| Compound | Space group | Case | Theory | Result |
|---|---|---|---|---|
| Nb1 O4 V1 | I41md | neutral vacancy on the oxygen sublattice (v_O) (next to 1 Nb and 2 V), 36-atom cell | r2SCAN | electronic density of states near the Fermi level (within about 0.4 eV) 0.259 states/eV per atom; spin polarisation near the Fermi level 73.99 %; net spin magnetic moment per cell 12 μB; max. atomic spin moment m_s 1.514 μB |
| Ge5 Si1(010) surface | Imm2 | 18.1 Å film, hydrogen-capped | PBE | E_vac − E_VBM 4.4 eV |